Calculated properties

crystal  symmetry  system  theory  remark  result
BaSrUNiO$_6$  F$\bar{4}$3m  -  TM  doubtful: the cell and its end members may not have kept one structure  mixing energy relative to Ba$_2$UNiO$_6$ and Sr$_2$UNiO$_6$ in the Fm$\bar{3}$m structure 4.066 meV atom⁻¹
Hf$_2$SeS$_3$  Pm  -  r²SCAN+D3(BJ)  -  K$_0$ 36 GPa
Au$_6$AgIn$_3$  P2$_1$/m  neutral silver-on-indium antisite defect (Ag$_{\mathrm{In}}$) (next to 7 Au and 1 In), simulation box of 40 atoms  BEEF-vdW  -  DOS within ~0.4 eV of E$_F$ 0.313 states/eV per atom
BaPd2Al  Pmmn  -  DFT-r2SCAN  -  ΔH$_f$ -0.77 eV atom⁻¹
Hf$_3$Ti$_3$GeSi$_2$  P$\bar{6}$2m  (10$\bar{1}$0) surface plane, film 18.1 angstroms in thickness  r²SCAN+D3(BJ)-ATM  -  E$_{surf}$ 2.79 J/m²
Sn$_4$S$_2$OSe$_3$Te$_2$  Pm  -  rev-vdW-DF2  doubtful: the cell and its end members may not have kept one structure  mixing energy relative to Sn$_4$S$_3$Se$_3$Te$_2$ and Sn$_4$O$_3$Se$_3$Te$_2$ in the Pm structure 23.31 meV atom⁻¹
Ru$_2$RhCoAl$_4$  R3m  (11$\bar{2}$0) surface plane, film 10.4 angstroms in thickness  DFT-r2SCAN  -  DOS within ~0.2 eV of E$_F$ 0.517 states/eV per atom
HfZr$_2$PdNiCuAl$_3$  Pm  -  DFT-r2SCAN  -  density 7.481 g cm⁻³; ⟨d$_{NN}$⟩ 2.591 Å; a-axis length 6.614 Å; b-axis lattice constant 3.910 Å; lattice constant c 6.622 Å; conventional unit cell angle β 119.6 degrees
Pt2B  P63/mmc  Ir substituting for Pt, 1 in 16  DFT-HSE06  -  DOS within ~0.4 eV of E$_F$ 0.381 states/eV per atom
MnCO3  P2/c  Sn_C center, 1 of 6 replaced  r²SCAN+rVV10  not the ground state  total spin moment per cell 30 μ_B; max. atomic spin moment m$_s$ 4.359 μ_B
Sc$_3$Sb$_2$S  P$\bar{3}$m1  (11$\bar{2}$0) surface plane, film 5.9 angstroms in thickness  DFT-r2SCAN  -  E$_{vac}$ − E$_F$ 3.97 eV
MgTiNi  P4/nmm  (100) surface, 7.5 Å film  DFT-r2SCAN  -  ⟨d$_{NN}$⟩ 2.540 Å; film thickness (nucleus to nucleus) 6.168 Å; min. internuclear distance 2.411 Å
AuCu3-type UPb$_3$  -  cadmium-on-lead substitution (Cd$_{\mathrm{Pb}}$), on 1 of 24 sublattice sites  vdW-DF2  not the ground state  DOS within ~0.4 eV of E$_F$ 2.004 states/eV per atom; near-E$_F$ spin polarization 64.94 %; total spin moment per cell 20.62 μ_B; max. atomic spin moment m$_s$ 2.392 μ_B
Hf2SnS4Se2  Cm  -  PET-MAD-S 1.6+D3(BJ) (machine-learned potential)  -  mean atomic volume 23.8 Å3/atom
Sc$_3$CAs  Cmcm  -  DFT-PBEsol  -  DOS within ~0.4 eV of E$_F$ 0.750 states/eV per atom
In$_2$AlAs$_2$Sb  C2/m  -  vdW-DF2  -  DOS within ~0.4 eV of E$_F$ 0.455 states/eV per atom